DFT results

F_O defect in a-In-Zn-O (In/Zn = 2/1), site mean
functional: HSE06 (relaxed in HSE06) + transition-state theory with r2SCAN prefactors
remark: a learned potential made the glass; not checked against measurements; a lower hop is often missed; one hop doesn't show how mobile it is
log10 of the lowest-barrier hop rate per second, charge +1, F moving to another site, at 100 °C: -3.6
log10 of the lowest-barrier hop rate per second, charge +1, F moving to another site, at 250 °C: 1.3
log10 of the lowest-barrier hop rate per second, charge +1, F moving to another site, at 400 °C: 4.0

hydrogen interstitial defect in a-In-Sb-O, In/Sb = 5/1, site mean
functional: r2SCAN + transition-state theory
remark: a learned potential made the glass; not checked against measurements; in r2SCAN it would probably ionise first at some sites
log10 of the hop rate (s⁻¹) for the lowest-barrier H jump between metal atoms, charge state -1, 100 °C: 5.8
log10 of the hop rate (s⁻¹) for the lowest-barrier H jump between metal atoms, charge state -1, 250 °C: 7.9
log10 of the hop rate (s⁻¹) for the lowest-barrier H jump between metal atoms, charge state -1, 400 °C: 9.0

an O vacancy in amorphous Ga-Sn-Zn oxide (Ga:Sn:Zn = 1:2:4), mean over sites
functional: DD-PBE0 + transition-state theory with r2SCAN prefactors
remark: a learned potential made the glass; not checked against measurements
log10 vacancy hopping rate [s⁻¹], lowest-Ea jump, charge +2, 100 °C: 4.3
log10 vacancy hopping rate [s⁻¹], lowest-Ea jump, charge +2, 250 °C: 6.9
log10 vacancy hopping rate [s⁻¹], lowest-Ea jump, charge +2, 400 °C: 8.3

interstitial H2 in a-Ga2O3, averaged over sites lining the voids
functional: HISS + transition-state theory with r2SCAN prefactors
remark: a learned potential made the glass; not checked against measurements
decimal logarithm of the per-second rate of the lowest-barrier step from H2 to a metal-bonded H plus a hydroxyl group at 100 °C, charge 0: -0.7

an interstitial O2 molecule in amorphous Ga-Zn oxide (Ga:Zn = 1:5), mean over sites beside voids
functional: HISS + transition-state theory with r2SCAN prefactors
remark: a learned potential made the glass; not checked against measurements; it may sooner change its charge at most sites; a lower hop is often missed; one hop doesn't show how mobile it is
log10(Γ/s⁻¹) for O2 site-to-site hopping via the lowest barrier, q = 0, T = 100 °C: -12.2
log10(Γ/s⁻¹) for O2 site-to-site hopping via the lowest barrier, q = 0, T = 250 °C: -5.1
log10(Γ/s⁻¹) for O2 site-to-site hopping via the lowest barrier, q = 0, T = 400 °C: -1.2

oxygen vacancy in amorphous In–Sn–O (In:Sn = 9:1), site mean
functional: HISS + transition-state theory with r2SCAN prefactors
remark: a learned potential made the glass; not checked against measurements; leaves out hops that are too fast for the theory, which lowers the mean
log10 vacancy hopping rate [s⁻¹], lowest-Ea jump, charge +2, 100 °C: 4.4
log10 vacancy hopping rate [s⁻¹], lowest-Ea jump, charge +2, 250 °C: 6.9
log10 vacancy hopping rate [s⁻¹], lowest-Ea jump, charge +2, 400 °C: 8.3